Calculated properties

Compound, Space group, Functional, Remark, Result
Cmcm TiSi2(010) on Pm-3m Ca3BiN(100), -, r²SCAN+rVV10, this method failed a lab check: work of separation, interfacial work of separation 1.84 J m-2
monoclinic BiSe2(100) covered by tetragonal CuAl2(110), -, r²SCAN+rVV10, -, minimum distance across the interface d_min 2.38 Å; interfacial dipole -0.366 eV
cubic GaAs(100) covered by orthorhombic Mg2SiO4(101), -, r²SCAN+rVV10, -, interfacial work of separation 1.41 J m-2; minimum distance across the interface d_min 1.85 Å; interfacial dipole -1.89 eV
film of hexagonal Mg(0001) on rhombohedral RbSmO2(0001), -, r²SCAN+rVV10 with HSE06 band edges, this method failed a lab check: a barrier's change between two metals on one substrate; 4f levels left out, Schottky barrier to the conduction band 4.18 eV; Schottky barrier to the valence band 0.703 eV
SnS on WTeSe, -, r²SCAN+rVV10 with HSE06 band edges, -, conduction band step from WTeSe to SnS 0.889 eV
SiC(100) [F-43m] covered by tetragonal InBi(001), -, r²SCAN+rVV10, -, minimum distance across the interface d_min 2.27 Å; interfacial dipole -0.627 eV
rhombohedral Mg3MoO6, "R3, no. 146", r2SCAN, -, formation energy from the elements -2.64 eV per atom
rhombohedral NaTlO2(10-14) covered by cubic Cu(111), -, r²SCAN+rVV10, this method failed a lab check: work of separation, interfacial work of separation 1.45 J m-2
rhombohedral CaCN2(01-12)/tetragonal HfO2(001) heterointerface, -, r²SCAN+rVV10 with HSE06 band edges, -, valence band step from HfO2 to CaCN2 1.92 eV; conduction band step from HfO2 to CaCN2 0.468 eV
Immm Sr2PdO3(101) on P63/mmc MoSe2(0001), -, r²SCAN+rVV10 with HSE06 band edges, -, valence band step from MoSe2 to Sr2PdO3 0.158 eV; conduction band step from MoSe2 to Sr2PdO3 0.787 eV
rhombohedral NdAlO3(10-14)/cubic Si(110) heterointerface, -, r²SCAN+rVV10 with HSE06 band edges, 4f levels left out, valence band step from Si to NdAlO3 -3.97 eV; conduction band step from Si to NdAlO3 0.592 eV
"tetragonal AgInTe2(001) covered by cubic Cu(111), fit 3", -, r²SCAN+rVV10, -, minimum distance across the interface d_min 2.46 Å; interfacial dipole -0.611 eV